Calculated properties

Formula, System, Method, Remark, Quadrupole coupling C_Q of ¹⁷O [MHz]
amorphous InGaZnO4 (cooled at 270 K/ps), "O atom (bonded to 1 Ga and 2 Zn; 2.60 Å from the defect) at interstitial H (charge -1; as H on metal; nearest metals Zn at 1.6 Å, In at 1.8 Å, Ga at 2.5 Å, Zn at 3.0 Å and In at 3.2 Å)", HSE06 on r2SCAN geometries, such values missed their lab check; a learned potential made the glass; usually not the lowest form at this charge, 5.05